Formula; Symmetry; Functional; Result
Tl₂CePuS₄; No. 10; r2SCAN+rVV10 shifted to the HSE06 gap; "refractive index approximately perpendicular to (001) at a wavelength of 589 nm 2.43; refractive index n at 42° from [010] (λ = 589 nm) 2.48; n (λ = 589 nm, E at 42° to a) 2.51"
Rb₂MgSnTe₄; No. 121; r2SCAN+rVV10 shifted to the HSE06 gap; "ordinary-ray index of refraction at a wavelength of 589 nm 2.70; c-axis refractive index at 589 nm 3.02"
Ba2NpSe2S2; I4/mmm; r2SCAN+rVV10 shifted to the HSE06 gap; "ordinary-ray index of refraction at a wavelength of 589 nm 2.70; c-axis refractive index at 589 nm 2.72"
Pb₂MgTeO₆; No. 148; r2SCAN shifted to the HSE06 gap; "ordinary-ray index of refraction at a wavelength of 589 nm 2.27; c-axis refractive index at 589 nm 2.28"
Rb₂BeSiO₄; No. 70; r2SCAN shifted to the HSE06 gap; "real part of the refractive index for E ∥ a at 589 nm 1.58; refractive index for 589 nm light polarised parallel to the b-axis 1.58; c-axis refractive index at 589 nm 1.57"
Na₂NdBiS₄; No. 10; r2SCAN shifted to the HSE06 gap; "refractive index approximately perpendicular to (001) at a wavelength of 589 nm 2.59; n (λ = 589 nm, E at 4° to a) 2.81; refractive index for 589 nm light polarised parallel to the b-axis 2.85"
CaBiMnO5; P21/c; r2SCAN+U shifted to the HSE06 gap; "n (λ = 589 nm, E nearly ⊥ bc) 2.10; refractive index n for 589 nm light polarised at 3° to the c axis 2.22; refractive index for 589 nm light polarised parallel to the b-axis 2.29"
GdAu₂O₄; No. 15; r2SCAN shifted to the HSE06 gap; "c-axis refractive index at 589 nm 2.67; index of refraction for 589 nm light polarized perpendicular to the bc-plane 3.29; refractive index for 589 nm light polarised parallel to the b-axis 2.90"
hexagonal delafossite silver iron oxide; -; r2SCAN+U shifted to the HSE06 gap; "ordinary-ray index of refraction at a wavelength of 589 nm 2.71; c-axis refractive index at 589 nm 2.57"
CuRuF6; P-1; r2SCAN shifted to the HSE06 gap; "index of refraction at 589 nm for light polarized almost perpendicular to the ac-plane 2.09; n (λ = 589 nm, E at 34° to a) 2.23; refractive index n for 589 nm light polarised at 34° to the c axis 2.58"
Ba₃Ir₂H₁₂; No. 164; r2SCAN shifted to the HSE06 gap with spin–orbit coupling; "ordinary-ray index of refraction at a wavelength of 589 nm 2.05; c-axis refractive index at 589 nm 2.03"
BiAlGeO5; Pbam; r2SCAN shifted to the HSE06 gap; "real part of the refractive index for E ∥ a at 589 nm 2.12; refractive index for 589 nm light polarised parallel to the b-axis 2.18; c-axis refractive index at 589 nm 2.16"
Rb₂BaPa₂S₇; No. 139; r2SCAN+rVV10 shifted to the HSE06 gap; "ordinary-ray index of refraction at a wavelength of 589 nm 2.59; c-axis refractive index at 589 nm 2.61"
KCoP₃O₉; No. 188; r2SCAN+U shifted to the HSE06 gap; "ordinary-ray index of refraction at a wavelength of 589 nm 1.58; c-axis refractive index at 589 nm 1.61"
C5H14AsF3O2P2; P-1; r2SCAN+rVV10 shifted to the HSE06 gap; "n (λ = 589 nm, E at 29° to a) 1.62; refractive index n at 39° from [010] (λ = 589 nm) 1.65; refractive index n for 589 nm light polarised at 23° to the c axis 1.66"
BaAg₂SiSeS₃; No. 1; r2SCAN shifted to the HSE06 gap; "n (λ = 589 nm, E at 42° to a) 2.45; refractive index n at 49° from [010] (λ = 589 nm) 2.57; refractive index n for 589 nm light polarised at 56° to the c axis 2.59"
Sr2PdH4; Pnma; r2SCAN shifted to the HSE06 gap; "real part of the refractive index for E ∥ a at 589 nm 2.58; refractive index for 589 nm light polarised parallel to the b-axis 2.66; c-axis refractive index at 589 nm 2.58"
NaCaDyF₆; No. 143; r2SCAN shifted to the HSE06 gap; "ordinary-ray index of refraction at a wavelength of 589 nm 1.50; c-axis refractive index at 589 nm 1.51"
copper silver sulfide; No. 70; r2SCAN shifted to the HSE06 gap; "real part of the refractive index for E ∥ a at 589 nm 3.08; refractive index for 589 nm light polarised parallel to the b-axis 3.44; c-axis refractive index at 589 nm 3.24"
Rb2PtI2Cl4; I4/mmm; r2SCAN+rVV10 shifted to the HSE06 gap; "ordinary-ray index of refraction at a wavelength of 589 nm 2.26; c-axis refractive index at 589 nm 3.23"
MnAl₂I₂Br₆; No. 12; r2SCAN+U+rVV10 shifted to the HSE06 gap; "refractive index for 589 nm light polarised parallel to the b-axis 1.86; refractive index n for 589 nm light polarised at 13° to the c axis 1.90; n (λ = 589 nm, E at 17° to a) 1.97"
Cs₂PoO₃; No. 150; r2SCAN+rVV10 shifted to the HSE06 gap; "ordinary-ray index of refraction at a wavelength of 589 nm 1.89; c-axis refractive index at 589 nm 1.80"
AuRhF₆; No. 148; r2SCAN shifted to the HSE06 gap; "ordinary-ray index of refraction at a wavelength of 589 nm 1.36; c-axis refractive index at 589 nm 1.05"
LaAlGeO₅; No. 15; r2SCAN shifted to the HSE06 gap; "n (λ = 589 nm, E at 21° to a) 1.85; refractive index n for 589 nm light polarised at 42° to the c axis 1.90; refractive index for 589 nm light polarised parallel to the b-axis 1.93"